With DFT-PBEsol, we obtain for W2RhAl (space group I4/mmm, #139) a density of 14.06 g/cm³, an average nearest-neighbor distance of 2.610 Å, a lattice parameter a of 3.691 Å, a unit cell dimension c of 8.629 Å and an average distance from the Al site to its 12 nearest neighbors of 2.762 Å.
Calculations on Ir5Co3 (space group P4/mmm) with DFT-PBEsol (remark: without LO-TO splitting) yield a top zone-centre optical mode of 275 1/cm.